Computed values

Li3NO3W in R3m, No. 160 by r²SCAN → atomic volume 11.4 Å³/atom
rhombohedral BaO3Ti by PBEsol → net spin moment 0.00 μ_B/atom
2H-BaNiO3 in P63/mmc by HSE06 → calculated E_g^dir 3.25 eV
O3PbTi in Cmcm, No. 63 by r2SCAN+rVV10 → net spin moment 0.00 μ_B/atom
LuTe in P-6m2, No. 187 by r²SCAN → enthalpy of formation -1.30 eV atom⁻¹
E-type O7Si2Tb2 in Pnma, No. 62 by r²SCAN → high-frequency relative permittivity 3.14, wavenumber of the softest optical phonon 68 cm-1, highest optical phonon frequency for q → 0 including the nonanalytic term 1073 cm-1, wavenumber span over which the real part of the dielectric function ε_1 is negative, within 770 to 1250 cm⁻¹ 53 cm-1
Cs2KLuF6 in Fm-3m, gap: HSE06, wavelength: 589, thickness: 500 by an independent-particle absorption spectrum (r2SCAN, shifted to HSE06's gap) → calculated absorption onset offset E_onset − E_g 0.28 eV, variation of the optical absorption onset with polarisation 0.00 eV
SrLaSn2As3 in R3m by r2SCAN+rVV10 → net spin moment 0.00 μ_B/atom
β-AlNaO2 by r²SCAN → atomic volume 12.3 Å³/atom
BCSc in P-6m2, No. 187 by isotropic Eliashberg theory in PBEsol → superconducting critical temperature T_c from the isotropic Eliashberg equations 0.0 K
CdGeCl4 in P3m1 by r2SCAN+D4 → ρ 3.55 g/cm^3
LaN2Ru in P4/mmm, No. 123 by PBEsol → ρ_el-ph (T = 300 K, lowest-resistivity direction) 12.96 uOhm cm, ratio of the largest to the smallest principal resistivity 14.85, ρ_ph(77 K) from Ziman's resistivity formula 2.75 uOhm cm, temperature coefficient of resistivity (TCR) due to electron-phonon scattering at 300 K 0.395 % per K, τ_Drude(300 K) 7.7 fs, PBEsol plasma energy 5.82 eV
BO3Sb in Cc, No. 9 by r²SCAN → net spin moment 0.00 μ_B/atom
wurtzite LiBr in P63mc by r2SCAN, for one domain at 0 K → magnitude of d_33 along [001] 16.2 pC/N
CsCu6P2 in P4/mmm, No. 123 by r2SCAN+rVV10 → ρ 6.08 g/cm^3, formation energy with respect to competing phases 17 meV/atom, cohesive energy E_c 3.81 eV atom⁻¹, density of states at the Fermi level 0.33 per eV per atom
NaBiTe2 in R-3m by HSE06 → calculated electronic band gap 1.63 eV
K3SbTe3 in R3m, No. 160 by r2SCAN+rVV10 → enthalpy of formation -0.89 eV atom⁻¹
Zr2SnO5 in P21/c, gap: G0W0, wavelength: 589, thickness: 500 by r2SCAN with independent particles and G0W0's gap, at 589 nm → refractive index n at 589 nm (below the direct band gap) 2.35, double refraction at 589 nm (if that is longer than the direct-gap wavelength) 0.061
NaHgSb in F-43m by r²SCAN → enthalpy of formation -0.29 eV atom⁻¹
4H-I2Pb by an optimally tuned hybrid (PBE-based) → tuned short-range Hartree–Fock exchange fraction 37.0 %, spread of the Wannier function used for tuning 3.56 Å²
F3NaPb in R3c, No. 161 by r²SCAN → atomic volume 15.8 Å³/atom
HfS2Se in Pm, No. 6 by r2SCAN+rVV10 → atomic volume 21.4 Å³/atom
CsHf2O6Sc in Imm2, No. 44 by HSE06 → calculated E_g^dir 6.23 eV
GeHgLi2Se4 in I-42m, No. 121 by HSE06 → calculated electronic band gap 1.91 eV; vs experiment: GeHgLi2Se4 (orthorhombic, Pmn21): band gap 2.27 eV